{"compound": "CaAuSb", "space_group": "P6_3mc, No. 186", "system": "under uniaxial strain of -2.4% in the [1-100] direction", "method": "PBEsol", "softest optical mode frequency at q = 0 (negative if unstable) [cm-1]": 51.03}